Simulation summary

BH2F/Mo(111) by optB88-vdW//rev-vdW-DF2 (remark: the same calculation in rev-vdW-DF2 missed its lab check) → Ead (negative = bound) -1.81 eV, formation energy E_f with respect to gaseous BH3, HF and H2 -3.27 eV
dicobalt hexacarbonyl tert-butylacetylene adsorbed on bare Cu(111), molecular adsorption, coverage 0.67 nm⁻² by r2SCAN+rVV10 (remark: this method missed its lab check; partly dissociated, with a bond stretched by over 18%) → energy of adsorption, negative when adsorption is favorable -2.26 eV
SiH2Cl2 on Si-terminated C54-TiSi2(111) by r2SCAN+rVV10//rev-vdW-DF2 (remark: the same calculation in rev-vdW-DF2 missed its lab check; some starts fell apart, so it may be short-lived) → Ead (negative = bound) -0.47 eV, formation energy E_f with respect to gaseous HCl, SiH4 and H2 -2.13 eV
PF3 on the (111) surface of iridium precovered with 5.0 phosphorus atoms per nm², supercell area of 1.61 nm² by optB88-vdW//rev-vdW-DF2 (remark: the same calculation in rev-vdW-DF2 missed its lab check on clean surfaces; the surface itself rearranges; the layer rearranges into a higher form than its reference, and a lower one may exist) → Ead (negative = bound) -1.40 eV
[AlMe2(OiPr)]2 adsorbed on α-cristobalite SiO2(101) with 4.9 single silanols per nm², molecular adsorption, coverage 0.61 nm⁻² by rev-vdW-DF2//r2SCAN+rVV10 (remark: the same calculation in r2SCAN+rVV10 missed its lab check) → energy of adsorption, negative when adsorption is favorable -0.80 eV
adsorbed TaF5 on the Si0.5Ge0.5(100)-2×1 surface with singly H-terminated dimers (one H per dimer atom), molecular adsorption, coverage 0.82 nm⁻² by rev-vdW-DF2//r2SCAN+rVV10 (remark: not checked against measurements; one random arrangement of the alloy; counts from the monomer, though the vapour can be largely dimers) → energy of adsorption, negative when adsorption is favorable -0.51 eV
EtSH adsorbed on hydroxylated wurtzite ZnO(10-10), with 3.0 terminal OH, 3.0 bridging OH and 3.0 H2O per nm², molecular adsorption, coverage 0.75 nm⁻² by rev-vdW-DF2//r2SCAN+rVV10 (remark: not checked against measurements; at best metastable, as a reacted form is lower in r2SCAN+rVV10) → energy of adsorption, negative when adsorption is favorable -0.42 eV
Hf(OiPr)4 adsorbed on β-Si3N4(0001) with 6.0 F and 6.0 NH per nm², molecular adsorption, coverage 0.67 nm⁻² by r2SCAN+rVV10 (remark: not checked against measurements; counts from the monomer, though the vapour can be largely dimers) → energy of adsorption, negative when adsorption is favorable -1.21 eV